Task: estimate the PBEsol result for the (110) surface of CuSnSb [F-43m] (9.1 Å film).
Answer: surface energy 0.6 J/m^2

Q: What does LDA give for neutral Zr on the Sb site (Zr(Sb)) (9-fold site) in tetragonal Zr₂GaSb₃ [P4̄m2] (24-atom simulation cell, with respect to the elemental phases) (remark: doubtful: it includes the strain energy of another functional's geometry)?
A: The E_form is 2.6 eV.

Q: What does HSEsol give for the (100) face of tetragonal Ti₅Au₂Al [I4/mmm] (8.0 Å thick layer) (remark: doubtful: it includes the strain energy of another functional's geometry)?
A: The surface energy is 2.0 J/m^2.

Task: estimate the HSE06 result for the (101̄0) face of trigonal CoAg [P3̄m1] (7.0 Å thick layer) (remark: doubtful: it includes the strain energy of another functional's geometry).
Answer: surface energy 1.0 J/m^2

Q: What does HSE06 give for Sr substituting for Y in Y2Mo2O7 [Fd-3m] (1 in 8)?
A: The density of states within about 0.4 eV of the Fermi energy is 0.017 states/eV per atom, the net spin magnetization integrated over the cell is 15 μ_B and the maximum atom-resolved spin moment is 1.301 μ_B.

Task: estimate the TM result for a N substitutional on O (N(O)) in pyrite-type RuO₂ (1/32 substitution).
Answer: density of states within about 0.4 eV of the Fermi energy 0.550 states/eV per atom

Q: What does r2SCAN give for the (110) face of cubic SrReF₆ [Fm3̄m] (9.2 Å thick layer)?
A: The maximum atom-resolved spin moment is 1.746 μ_B.

Q: What does r2SCAN give for the (100) surface of SrMgSi [Pnma] (7.7 Å film)?
A: The nearest-neighbor distance averaged over all atoms is 2.850 Å, the slab thickness between the outermost nuclei is 8.497 Å and the minimum interatomic distance is 2.552 Å.

Q: What does MGGAC give for the (112̄0) face of rhombohedral Bi₂SbTe [R3̄m] (6.9 Å thick layer)?
A: The density of states within about 0.2 eV of the Fermi energy is 0.432 states/eV per atom.

Q: What does r2SCAN give for trigonal MgAgCl₃ [P3̄1m] (remark: doubtful)?
A: The directionally averaged hole effective mass (harmonic mean) is 1.843 m0.

Q: What does PBEsol give for a neutral W vacancy (14-fold site) in V4W3 [I4/mmm] (35-atom cell, V-rich)?
A: The E_form is 3.7 eV.

Q: What does HSE06 give for neutral interstitial Al (Alᵢ) in rhombohedral ordered In₀.₇₅Al₀.₂₅P [R3̄m] (supercell of 32 atoms)?
A: The density of states within about 0.4 eV of the Fermi energy is 0.215 states/eV per atom.

Q: What does r2SCAN give for the (101̄0) face of hexagonal Mg₃Y₃Cu₂Ga [P6̄2m] (19.3 Å thick layer)?
A: The work function φ is 3.2 eV.

Q: What does r2SCAN+SOC give for AgAuCu4Ga2Te8 [Imm2] (remark: doubtful: it includes the strain energy of another functional's geometry)?
A: The ΔHf is -0.2 eV/atom.

Task: estimate the SCAN result for a neutral Ir vacancy in Hf2IrAl3 [R-3m] (24-atom cell, from the pure elements) (remark: doubtful: it includes the strain energy of another functional's geometry).
Answer: E_form 4.1 eV

Q: What does r2SCAN give for monoclinic Y₃Ru₄Sb [C2/m]?
A: The V/N is 19 A^3/atom.